Computed values

## CuBeAlSiPN$_{5}$ [C222$_{1}$, #20], (1 3 0) surface plane
r2SCAN meta-GGA results
γ$_{surf}$: 2.19 J/m2

## Zn(IO$_{3}$)$_{2}$ [Pa$\bar{3}$, #205], (1 0 0) surface plane
r2SCAN meta-GGA results
γ$_{surf}$: 0.26 J/m2

## TaW$_{4}$Pt$_{7}$ [C2, #5], (0 0 1) surface plane
r2SCAN meta-GGA results
γ$_{surf}$: 2.08 J/m2

## Na$_{7}$O$_{2}$(PO$_{4}$) [Cc, #9], (0 1 0) surface plane
DFT (PBEsol) results
γ$_{surf}$: 0.59 J/m2

## PdPtBi2Sb2 [P21], (100) surface
r2SCAN meta-GGA results
γ$_{surf}$: 0.54 J/m2

## Li$_{4}$Ta$_{3}$Mo$_{4}$Re$_{3}$N$_{16}$ [Amm2, #38], (2 1 0) surface plane
r2SCAN meta-GGA results
γ$_{surf}$: 2.23 J/m2

## LaLu(BO3)2 [P-1], (210) surface
r2SCAN meta-GGA results
γ$_{surf}$: 0.75 J/m2

## Ti$_{6}$In$_{2}$Al$_{2}$N$_{3}$ [R$\bar{3}$m, #166], (0001) surface plane
r2SCAN meta-GGA results
γ$_{surf}$: 0.44 J/m2

## FeRuP [P-62m], (30-32) surface
r2SCAN meta-GGA results
γ$_{surf}$: 1.80 J/m2

## Sr$_{2}$Zr$_{5}$N$_{8}$ [Cm, #8], (3 0 $\bar{2}$) surface plane
r2SCAN meta-GGA results
remark: may be polar
γ$_{surf}$: 1.26 J/m2

## PtRuP$_{8}$F$_{24}$ [Amm2, #38], (1 2 0) surface plane
r²SCAN+rVV10 results
remark: perhaps lowered by a distortion
γ$_{surf}$: 0.10 J/m2

## NaNbSeS [P63mc], (0001) surface
r²SCAN+rVV10 results
remark: may be polar
γ$_{surf}$: 0.86 J/m2

## Sr$_{2}$Ga$_{2}$Ge$_{2}$O [P6$_{3}$/mmc, #194], (10$\bar{1}$3) surface plane
r²SCAN+rVV10 results
remark: may be polar
γ$_{surf}$: 1.21 J/m2

## ScCuSb [P$\bar{6}$m2, #187], (10$\bar{1}$6) surface plane
r2SCAN meta-GGA results
γ$_{surf}$: 1.00 J/m2

## Ti4C3N [R-3m], (01-18) surface
r2SCAN meta-GGA results
γ$_{surf}$: 1.66 J/m2

## Th$_{2}$PaP$_{4}$ [I$\bar{4}$2d, #122], (1 0 0) surface plane
r2SCAN meta-GGA results
γ$_{surf}$: 1.23 J/m2